First-principles data

compound & symmetry & method & result \\
\hline
triclinic CaHgP2O7 & P-1 & r2SCAN meta-GGA & electron density of states mass 0.64 m_e; effective density of conduction states at 300 K 1.3e+19 per cm³; distance to the next conduction band 1.43 eV; hole mass 3.4 m_e; hole density of states mass 4.9 m_e; effective density of valence states at 300 K 2.7e+20 per cm³ \\
monoclinic C4H14F6N2O6P2U2 & P2_1/c & r²SCAN+rVV10 & electron density of states mass 17 m_e; effective density of conduction states at 300 K 1.7e+21 per cm³; distance to the next conduction band of its spin 0.00 eV; distance to the conduction bottom of the other spin 1.02 eV; hole mass 29 m_e; hole density of states mass 9.9 m_e \\
rhombohedral KDySe2 & R-3m & r²SCAN+rVV10 & electron density of states mass 1.3 m_e; effective density of conduction states at 300 K 3.9e+19 per cm³; distance to the next conduction band 2.37 eV; hole mass 0.68 m_e; hole density of states mass 1.3 m_e; effective density of valence states at 300 K 3.9e+19 per cm³ \\
monoclinic Tl2Np2HfS6 & C2/m & r²SCAN+rVV10 & electron density of states mass 2.9 m_e; effective density of conduction states at 300 K 1.3e+20 per cm³; distance to the next conduction band of its spin 0.04 eV; hole mass 8.8 m_e; hole density of states mass 7.6 m_e; effective density of valence states at 300 K 5.2e+20 per cm³ \\
cubic Sr2CaMoO6 & Fm-3m & r2SCAN meta-GGA & electron density of states mass 2.8 m_e; effective density of conduction states at 300 K 1.2e+20 per cm³; distance to the next conduction band 0.62 eV; hole mass 2.3 m_e; hole density of states mass 6.6 m_e; effective density of valence states at 300 K 4.3e+20 per cm³ \\
C15H14BrN2O3V & Pc & r²SCAN+rVV10 & electron density of states mass 14 m_e; effective density of conduction states at 300 K 1.4e+21 per cm³; distance to the next conduction band 0.00 eV; hole mass 7.8 m_e; hole density of states mass 13 m_e; effective density of valence states at 300 K 1.1e+21 per cm³ \\
monoclinic Na3SbO4 & P2/c & r2SCAN meta-GGA & electron density of states mass 0.41 m_e; effective density of conduction states at 300 K 6.5e+18 per cm³; distance to the next conduction band 2.59 eV; hole mass 7.4 m_e; hole density of states mass 15 m_e; effective density of valence states at 300 K 1.5e+21 per cm³ \\
monoclinic PdCl4 & C2/c & r²SCAN+rVV10 & electron density of states mass 6.6 m_e; effective density of conduction states at 300 K 4.3e+20 per cm³; distance to the next conduction band 0.00 eV; hole mass 2.7 m_e; hole density of states mass 2.9 m_e; effective density of valence states at 300 K 1.3e+20 per cm³ \\
orthorhombic SrGeS2 & Pmc2_1 & r2SCAN meta-GGA & electron density of states mass 0.47 m_e; effective density of conduction states at 300 K 8e+18 per cm³; distance to the next conduction band 0.43 eV; hole mass 0.66 m_e; hole density of states mass 1.1 m_e; effective density of valence states at 300 K 3e+19 per cm³ \\
kieserite (MgSO4·H2O) & - & r2SCAN meta-GGA & electron density of states mass 0.51 m_e; effective density of conduction states at 300 K 9.1e+18 per cm³; distance to the next conduction band 2.55 eV; hole mass 6.6 m_e; hole density of states mass 6.1 m_e; effective density of valence states at 300 K 3.8e+20 per cm³ \\
Ba11InSb9 & Iba2 & r²SCAN+rVV10 & electron density of states mass 3.5 m_e; effective density of conduction states at 300 K 1.7e+20 per cm³; distance to the next conduction band 0.00 eV; hole mass 0.40 m_e; hole density of states mass 0.40 m_e; effective density of valence states at 300 K 6.4e+18 per cm³ \\
trigonal CsCuCdCl6 & P312 & r²SCAN+rVV10 & electron density of states mass 15 m_e; effective density of conduction states at 300 K 1.5e+21 per cm³; distance to the next conduction band of its spin 0.03 eV; hole mass 10 m_e; hole density of states mass 18 m_e; effective density of valence states at 300 K 1.8e+21 per cm³ \\
trigonal NaAgPuCl6 & P-31c & r²SCAN+rVV10 & electron density of states mass 14 m_e; effective density of conduction states at 300 K 1.4e+21 per cm³; distance to the next conduction band of its spin 0.00 eV; distance to the conduction bottom of the other spin 1.11 eV; hole mass 5.4 m_e; hole density of states mass 5.4 m_e \\
triclinic C24H16CuF6O4 & P-1 & r²SCAN+rVV10 & electron density of states mass 16 m_e; effective density of conduction states at 300 K 1.7e+21 per cm³; distance to the next conduction band of its spin 0.39 eV; distance to the conduction bottom of the other spin 0.34 eV; hole mass 37 m_e; hole density of states mass 7.2 m_e \\
Ag2MnSnBr6 & R-3 & r²SCAN+U+rVV10 & electron density of states mass 3.7 m_e; effective density of conduction states at 300 K 1.8e+20 per cm³; distance to the next conduction band of its spin 0.08 eV; hole mass 2.4 m_e; hole density of states mass 4.3 m_e; effective density of valence states at 300 K 2.3e+20 per cm³ \\
triclinic WSb2O6 & P-1 & r2SCAN meta-GGA & electron density of states mass 1.7 m_e; effective density of conduction states at 300 K 5.5e+19 per cm³; distance to the next conduction band 0.65 eV; hole mass 1.4 m_e; hole density of states mass 3.0 m_e; effective density of valence states at 300 K 1.3e+20 per cm³ \\